| Compound | System | Functional | Remark | Result |
|---|---|---|---|---|
| C11b WSi2(110) / 4 atomic planes of hcp Ru(0001) / C11b WSi2(110) junction | listed from the bottom up, matched at 1:3:1 surface cells, strained by up to 2.5%, close-packed rows parallel | RPBE | the same calculation in r2SCAN missed its lab check; an idealized interface; a lower structure may exist | Wa(Ru/top WSi2) 4.16 J/m^2 |
| bcc W(110) / C11b MoSi2(110) junction | listed from the bottom up, matched at 10:4 surface cells, strained by up to 0.6%, each crystal's close-packed rows turned from the last one's by 4° | DFT (PBEsol) | the same calculation in r2SCAN missed its lab check; an idealized interface | work of adhesion between bottom W and top MoSi2 4.78 J/m^2 |
| the fcc Rh(111) / fcc Al(111) junction | listed from the bottom up, strained by up to 2.6%, close-packed rows parallel | RPBE | the same calculation in r2SCAN missed its lab check; an idealized interface | work of adhesion between the lower Rh and the upper Al 4.36 J/m^2 |
| hcp Ru(0001) – CsCl-type IrAl(110) heterointerface | listed from the bottom up, matched at 10:5 surface cells, strained by up to 2.4%, close-packed rows parallel | RPBE | the same calculation in r2SCAN missed its lab check; an idealized interface | work of adhesion between bottom Ru and top IrAl 3.47 J/m^2 |
| the coincidence interface of Ir(111) with O-terminated α-quartz SiO2(0001) | matched at 13:4 surface cells, rotated by 13.9°, SiO2 strained by -0.4% and -0.4% | r2SCAN meta-GGA | this method missed its lab check; an idealized interface; the partner has distorted; the bare oxygen-rich face may have a lower form | work of adhesion (W_adh) 3.49 J/m^2 |
| W-terminated WC-type WC(0001) / fcc Cu(111) junction | listed from the bottom up, matched at 3:4 surface cells, strained by up to 0.1%, each crystal's close-packed rows turned from the last one's by 30° | RPBE | the same calculation in r2SCAN missed its lab check; an idealized interface | Wad (Cu on WC) 2.77 J/m^2 |
| the hcp Ru(0001) / W-terminated W5Si3-type W5Si3(110) junction | listed from the bottom up, matched at 16:3 surface cells, strained by up to 0.9%, each crystal's close-packed rows turned from the last one's by 9° | DFT (PBEsol) | the same calculation in r2SCAN missed its lab check; an idealized interface; a lower structure may exist | work of adhesion between bottom Ru and top W5Si3 5.69 J/m^2 |
| bcc Mo(110) / Sc-terminated CrB-type ScSi(010) junction | listed from the bottom up, matched at 12:6 surface cells, strained by up to 1.7%, close-packed rows parallel | DFT (PBEsol) | the same calculation in r2SCAN missed its lab check; an idealized interface | work of adhesion between bottom Mo and top ScSi 2.84 J/m^2 |
| coincidence interface of Si-terminated CoSi2(111) with Ta-terminated WC-type TaN(0001) | matched at 7:12 surface cells, rotated by 10.9°, TaN strained by -2.2% and -2.2% | r²SCAN+rVV10 | the same calculation in r2SCAN missed its lab check; an idealized interface | work of adhesion (W_adh) 4.46 J/m^2 |
| the CsCl-type NiAl(110) / one sheet of h-BN / CsCl-type NiAl(110) junction | listed from the bottom up, matched at 9:20:9 surface cells, strained by up to 1.6%, each crystal's close-packed rows turned from the last one's by 14° then 14°, taking the sheet's zigzag rows | vdW-DF-cx | the same calculation in r2SCAN missed its lab check; an idealized interface; a lower structure may exist | work of adhesion (between the h-BN and the upper NiAl) 0.39 J/m² |
| bcc Mo(110) / one sheet of graphene / fcc Cu(111) junction | listed from the bottom up, matched at 7:9:9 surface cells, strained by up to 2.4%, each crystal's close-packed rows turned from the last one's by 6° then 0°, taking the sheet's zigzag rows | rev-vdW-DF2 | the same calculation in r2SCAN missed its lab check; an idealized interface | work of adhesion (between the lower Mo and the graphene) 1.39 J/m²; work of adhesion (between the graphene and the upper Cu) 0.51 J/m² |
| fcc Ir(111) / Mo-terminated A15 Mo3Al(001) junction | listed from the bottom up, matched at 15:4 surface cells, strained by up to 1.5%, each crystal's close-packed rows turned from the last one's by 14° | DFT (PBEsol) | the same calculation in r2SCAN missed its lab check; an idealized interface | work of adhesion between bottom Ir and top Mo3Al 5.49 J/m^2 |